Simulation summary

The (1 1 0) surface plane of chalcopyrite AgGaS2 (No. 122) (12.0-Å-thick slab) was studied in PBEsol, where its ionization potential (IP) equals 6.0 eV.

RbCrSe2 (No. 166) was studied in mBEEF (remark: doubtful: it includes the strain energy of another functional's geometry), where its E_f equals -1.0 eV/atom.

Within SOGGA, Cl_{O} in Sn2OF5 (No. 12) (1 of 4 replaced) (remark: doubtful: it includes the strain energy of another functional's geometry) is found to have a substitution energy E_sub of 3.3 eV.

The (1 0 0) surface plane of VTaC2 (No. 12) (19.4-Å-thick slab) was studied in TM (remark: doubtful: it includes the strain energy of another functional's geometry), where its surface energy per unit area equals 1.8 J m-2.

A neutral Pd vacancy (site 4 of 5) in ScPd14Zn (P4/mmm) (32-atom cell, from the pure elements) was studied in HSE06 (remark: doubtful: it includes the strain energy of another functional's geometry), where its energy of formation equals 1.2 eV.

Neutral Pd_{Al} in Pt2Pd5Al (No. 55) (calculated in a cell of 32 atoms) was studied in PBEsol, where its electronic density of states near the Fermi level (within about 0.4 eV) equals 1.159 states/eV per atom.

Within r2SCAN, the (1 0 1) surface plane of BaAl2Te4 (No. 125) (7.8-Å-thick slab) is found to have an electron affinity of 3.2 eV.

Within PET-MAD-S 1.6 (machine-learned potential), Hf2GaC (No. 166) is found to have a Hill shear modulus of 95.16 GPa, a Young's modulus (Voigt–Reuss–Hill average) of 231.7 GPa, an elastic constant C11 of 297.2 GPa, an elastic constant C12 of 65.47 GPa, an elastic constant C13 of 48.43 GPa and an elastic constant C33 of 311.9 GPa.

Within TASK, Br substituting for O (site 1 of 3) in β-Y2Si2O7 (C2/m) (1 in 21) is found to have a net spin magnetic moment per cell of 1 μ_B and a maximum atom-resolved spin moment of 0.155 μ_B.

Within HSE06, SrHf3As4 (P63/mmc) is found to have an electronic density of states near the Fermi level (within about 0.4 eV) of 0.287 states/eV per atom.

Within HISS, neutral v_{Hf} in ScHf2Pt9 (No. 123) (calculated in a cell of 24 atoms) is found to have an electronic density of states near the Fermi level (within about 0.4 eV) of 0.490 states/eV per atom.

Within PBEsol, the (1 1 0) surface plane of Zr5RuCo4 (No. 123) (4.5-Å-thick slab) is found to have a work function of 3.8 eV.

The (010) surface of BaCuBiTe3 (P21/m) (8.8 Å film) was studied in PBEsol, where its electron affinity equals 3.4 eV.

Pd2Cu (No. 139) was studied in r2SCAN, where its average volume per atom equals 14 Å^3/atom.

Within PET-OMat-S (machine-learned potential), Ir3Rh3Pt2Al8 (No. 42) is found to have a polycrystalline transverse sound velocity of 2.865 km s⁻¹ and a θ_D from elastic constants of 396.2 K.

Within PET-OMAD-S (machine-learned potential), the (0 0 1) surface plane of Pd7InSb2As2 (No. 12) (15.1-Å-thick slab) is found to have a surface energy per unit area of 1.2 J m-2.

A film with its surfaces parallel to the (001) planes of Fe2PdNi6 (around 7 Å in thickness, indices relative to the ordered structure's axes, outermost Ni exchanged for Pt) was studied in PBEsol, where its work function equals 4.9 eV.

Within PBEsol, Mg2TeS5 (C2/c) is found to have an average volume per atom of 21 Å^3/atom.

Neutral Va_{Ir} (site 1 of 4) in V2FeIr9 (No. 123) (calculated in a cell of 48 atoms) was studied in PBEsol (remark: not the ground state), where its electronic density of states near the Fermi level (within about 0.4 eV) equals 0.804 states/eV per atom, its spin polarisation in the vicinity of the Fermi level equals 4.56 %, its net spin magnetic moment per cell equals 12.94 μ_B and its maximum atom-resolved spin moment equals 2.794 μ_B.

A neutral O interstitial in MgRh2Al (Fm-3m) (32-atom cell, from the pure elements) was studied in MS-PBEl (remark: doubtful: it includes the strain energy of another functional's geometry), where its energy of formation equals 0.6 eV.

The (0 0 1) surface plane of TiAs (No. 198) (10.0-Å-thick slab) was studied in r2SCAN, where its work function equals 4.3 eV.

Within r²SCAN+rVV10, Pd3Zn2O8 (No. 12) is found to have a calculated smallest valence-to-conduction band gap at the same k-point of 1.423 eV.

MgZrPtAg (No. 216) was studied in HSE06, where its electronic density of states near the Fermi level (within about 0.2 eV) equals 0.559 states/eV per atom and its average Fermi velocity equals 5.168 10⁵ m/s.

Within r2SCAN, In_{Mg} in SrMg2Rh (No. 63) (1 of 16 replaced) is found to have an electronic density of states near the Fermi level (within about 0.4 eV) of 0.497 states/eV per atom.

Pd_{Cd} in rocksalt CdS (No. 225) (1 of 27 replaced) was studied in r2SCAN, where its lattice parameter along the a axis equals 5.454 Å, its average of the 6 shortest interatomic distances from the doping site equals 2.631 Å and its atomic volume change ΔΩ/Ω_0 equals 0.011 %.

B_{C} in Hf3CP (No. 63) (1 of 6 replaced) was studied in r²SCAN+SOC (remark: doubtful: it includes the strain energy of another functional's geometry), where its substitution energy E_sub equals 1.0 eV.

Within LDA, WPt3Cu2 (No. 123) is found to have an average volume per atom of 14 Å^3/atom.

CrPt (No. 123) was studied in PBEsol, where its net spin moment equals 0.4 Bohr magnetons per atom.

The (11-20) surface of Ag3Al (R-3m) (5.8 Å film) was studied in r2SCAN, where its mean nearest-neighbour distance equals 2.701 Å, its film thickness (nucleus to nucleus) equals 4.198 Å and its minimum interatomic distance equals 2.667 Å.

Within PBEsol+DMFT, the (1 0 1) surface plane of BaMn2Ge2 (No. 139) (7.7-Å-thick slab) is found to have a long-time d-shell moment in the paramagnet (maximum over sites) of 2.886 μ_B and a highest instantaneous on-site magnetic moment of the d electrons of 3.180 μ_B.

Within PBEsol+DMFT, TaMoN (No. 129) is found to have a long-time d-shell moment in the paramagnet (maximum over sites) of 0.078 μ_B, a highest instantaneous on-site magnetic moment of the d electrons of 1.710 μ_B and an effective mass enhancement of 1.051.

Within v2-sregTM, a film with its surfaces parallel to the (110) planes of ScPt2In (~7 Å thick, outermost In replaced by Cd) (remark: doubtful) is found to have a work function of 4.5 eV.